Simulation summary

formula  space group  method  wavelength (dip in reflectance) [nm]  reflectance (dip in reflectance) [%]
SrZrTaIr2  I-4m2  r²SCAN  530  38
yttrium silver telluride YAgTe$_{2}$  Amm2  r2SCAN+rVV10  430  30
ZrPd4Zn2In  P4/mmm  r²SCAN  600  39
La$_{2}$GeS$_{5}$  Pbam  r²SCAN  570  26